Calculated properties

- AgPd2Fe (P4/mmm): r²SCAN permittivity at 633 nm (ε1) -0.01, permittivity at 633 nm (ε2) 22